DFT results

intergranular C in bcc Mo (Σ19 (116)[1-10] symmetric tilt boundary), interstitial, 3.27 solute atoms/nm²
functional: r2SCAN
minimum C-Mo distance: 2.23 Å
net Bader charge of the C solute atom: -1.57 e
change in grain boundary normal expansion with respect to the clean boundary: 0.04 Å